DFT results

[HSE06 ΔSCF] SiO2/Si(001) (model 3), Si atom (bonded to 1 F at 1.61 Å and 3 Si at 2.31 to 2.37 Å; bonded to the added F; 0.9 Å into the Si from the interface) at a Si dangling bond (backed by three Si, a centre of the Pb family) with added F (charge 0; 0.5 Å into the Si from the interface) in a stack (remark: atoms' shifts narrowly missed their lab check; one small model of the interface; the frozen core made Si's shifts 12% too large in test molecules): Si 2p core-level binding-energy shift ΔE_B from the average peak position inside the pristine silicon = 0.99 eV
[scalar-relativistic r²SCAN] an isolated pair of neutral Si and Xe atoms, lowest electronic state found, the interaction energy over the bare nuclei's repulsion (remark: not checked against measurements): interatomic screening function at 0.25 Å separation = 0.183, interatomic screening function at 0.3 Å separation = 0.147, interatomic screening function at 0.35 Å separation = 0.118, interatomic screening function at 0.4 Å separation = 0.0949, interatomic screening function at 0.45 Å separation = 0.0774, interatomic screening function at 0.5 Å separation = 0.0643
[r²SCAN on HSE06 geometries] monoclinic zirconium dioxide, interstitial nitrogen atom (N_{i}), charge 0, spin 1/2, about C1 symmetry, nucleus: O with 3 Zr at 2.05 to 2.17 Å, 2.52 Å from the atom with the most spin (remark: this charge is never the stable one; in a test radical the isotropic part was over 25% off the all-electron value): a_iso(¹⁷O) = -16.4 MHz, A_dip(¹⁷O) (A∥ = A_iso + 2A_dip) = -8.96 MHz
[CCSD(T)//ωB97X-D3(BJ)] gaseous RuMe2, name: dimethylruthenium (remark: not checked against measurements; a ground state's spin is unsure): adiabatic electron affinity (AEA) = 1.14 eV, VDE (anion) = 1.71 eV